Calculated properties

CsGaBr6 (space group P1) was studied in r2SCAN (remark: doubtful), where its directional harmonic mean hole mass ⟨1/m_h*⟩⁻¹ equals 2.001 m_e.
corundum-type In2O3 (space group R-3c) (shear strain of +1.5% between the [0001] and [1-100] directions) was studied in WC, where its calculated E_g^dir equals 1.173 eV. Experimentally, unstrained In2O3 (cubic, Ia-3) has a band gap of 2.8 eV.
Within r2SCAN, Pt4Cu3Al (space group I4/mmm) (biaxial ε_∥ = -2%, (001) plane) is found to have a lattice strain Δd/d_0 of the (001) planes of 3.294 %.
Within PET-OMat-S+D3(BJ) (machine-learned potential), CdGa2PbAs4 (space group I-42m) is found to have an atomic volume of 26.2 A^3/atom.
Pt6GaSn (space group Fm-3m) (pressurized to 6 GPa) was studied in PET-MAD-S 1.6 (machine-learned potential), where its atomic volume equals 15.2 A^3/atom.
Within rev-vdW-DF2, Cd2Pb3Sn3S8 (space group Pmm2) is found to have a calculated E_g of 0.00 eV.
Within WC, LuHfNi2Ga4 (space group Amm2) is found to have an electronic density of states near the Fermi level (within about 0.2 eV) of 0.238 states/eV per atom.
L10 VIr (space group P4/mmm) was studied in MS2, where its electronic density of states near the Fermi level (within about 0.2 eV) equals 1.036 states/eV per atom and its mean magnitude of the group velocity on the Fermi surface equals 4.580 10⁵ m/s.
Ta2Cr (space group I4/mmm) (+0.5% uniaxial strain along [110]) was studied in HSE06, where its calculated E_g equals 0.00 eV.
Within PBEsol, CrAu3 (space group Pm-3m) (biaxial ε_∥ = +1%, (001) plane) is found to have a calculated E_g of 0.00 eV.
Ca2LaYGa4Si4 (space group C2/m) was studied in MACE-MPA-0 (machine-learned potential), where its softest optical mode frequency at q = 0 (negative if unstable) equals 73.48 cm-1.
Within rev-vdW-DF2, Hf2SnS4Te2 (space group P3m1) (biaxial ε_∥ = -1.6%, (0001) plane) is found to have an atomic volume of 24.8 A^3/atom.